hybrid DFT (HSE06) predicts that a Re dopant on a Ga site in ZnGaInO₄ (P2/m, no. 10) (Ga and Zn ordered in rows, charge +1, spin 3/2, about C1 symmetry, nucleus: In with 6 O at 2.14 to 2.24 Å, 3.64 Å from the atom with the most spin) (remark: the isotropic part lacks core polarization) has a smallest-magnitude principal value of the ¹¹⁵In hyperfine tensor of 31.1 MHz, a principal ¹¹⁵In hyperfine coupling constant of intermediate magnitude of 31.3 MHz and a ¹¹⁵In hyperfine A-tensor eigenvalue with the largest absolute value of 35.6 MHz.

r2SCAN+rVV10 predicts that Hf₀.₅Zr₀.₅O₂ + 9.38 at.% Al + 9.38 at.% V (cation basis), orthorhombic Pbca, antipolar (zero pressure, one Hf₁₃Zr₁₃Al₃V₃O₆₄ SQS) (remark: not checked against measurements) has an energy difference from the polar Pca2_1 phase, E − E(Pca2_1) of 37.3 meV per formula unit.